First-principles data

1. a-SiO2 with 4.1 surface OH sites per nm², band of the antisymmetric Si-C stretch of CH3 bonded to Si (mixed with the skeletal bend at Si bonded to two C and two O; rock of CH3 bonded to Si; one mode per cell) at the reacting site after the step O-H* + SiMe3(OMe) → O-SiMe2(OMe)* + CH4, A_cell = 1.5 nm²: r2SCAN+rVV10 (remark: not checked against measurements; one small patch, and a learned potential made the glass; the product may have lower forms) infrared intensity (per cell, field normal to the surface) 3.4 km/mol
2. monoclinic HfO2 (No. 14), Zr_Hf-Cu_i, charge 0, spin 1/2, about C1 symmetry, nucleus: Zr with 7 O at 2.10 to 2.32 Å and 1 Cu at 2.55 Å, part of the defect and with the most spin: PBEsol on HSE06 geometries (remark: not checked against measurements; this charge is never the stable one) quadrupole coupling eQVzz/h of ⁹¹Zr 15.4 MHz
3. wurtzite AlN (P63mc), C on N's site next to a vacancy of Al, net spin 1 μB at charge +1 and 0 μB at charge 0, in a metastable form at charge +1: DD-r2SCAN (remark: it has rearranged away from the named sites; one charge is never the lowest (negative U); the same atoms are lower as another defect; the carrier moves to other atoms on the way, and a lower barrier may exist; such barriers missed their lab check, and real ones can be far lower) Marcus capture barrier (hole capture at charge 0) 0.67 eV
4. a-InGaZnO4 with 6.9 surface OH sites per nm², band of the Ti-Cl stretch of Cl bonded to Ti (mixed with the Ti-O stretch of OH bonded to Ga and Ti; the higher in wavenumber of 2 such; one mode per cell) at the reacting site after the step O-H* + TiCl4 → O-TiCl3* + HCl, A_cell = 1.2 nm²: r2SCAN+rVV10 (remark: such values missed their lab check in r2SCAN+rVV10; one small patch, and a learned potential made the glass; the product may have lower forms) harmonic wavenumber 419 cm-1, harmonic wavenumber with D in place of H 410 cm-1